Calculated properties

| Crystal | Symmetry | Theory | Result |
|---|---|---|---|
| CFC-13 | Cmc21 | r2SCAN+rVV10 shifted to the HSE06 gap | refractive index for 589 nm light polarised parallel to the a-axis 1.43; refractive index for 589 nm light polarised parallel to the b-axis 1.55; refractive index along the c axis at 589 nm 1.45 |
| Ag4Bi2O5 | Pnna | r2SCAN shifted to the HSE06 gap | refractive index for 589 nm light polarised parallel to the a-axis 2.66; refractive index for 589 nm light polarised parallel to the b-axis 2.59; refractive index along the c axis at 589 nm 2.58 |
| C10H14Cl2CoN2O2 | P-1 | r2SCAN+rVV10 shifted to the HSE06 gap | refractive index at 589 nm in a direction 5° from the b axis 1.57; n at 589 nm along the indicatrix axis 47° from the crystallographic c axis 1.77; principal refractive index at 589 nm (25° from a) 1.78 |
| Ruddlesden-Popper barium orthostannate | I4/mmm | r2SCAN shifted to the HSE06 gap | ordinary refractive index at 589 nm 1.97; refractive index along the c axis at 589 nm 2.01 |
| sulphur dichloride | P212121 | r2SCAN+rVV10 shifted to the HSE06 gap | refractive index for 589 nm light polarised parallel to the a-axis 1.83; refractive index for 589 nm light polarised parallel to the b-axis 2.24; refractive index along the c axis at 589 nm 2.25 |
| Ba2CeNiO5 | Cmc21 | r2SCAN+U shifted to the HSE06 gap | refractive index for 589 nm light polarised parallel to the a-axis 2.13; refractive index for 589 nm light polarised parallel to the b-axis 2.12; refractive index along the c axis at 589 nm 1.98 |
| CeMo3(BO3)4 | R32 | r2SCAN+U shifted to the HSE06 gap | ordinary refractive index at 589 nm 1.88; refractive index along the c axis at 589 nm 1.82 |
| RbTaV2O8 | Pnma | r2SCAN shifted to the HSE06 gap | refractive index for 589 nm light polarised parallel to the a-axis 2.05; refractive index for 589 nm light polarised parallel to the b-axis 2.04; refractive index along the c axis at 589 nm 2.06 |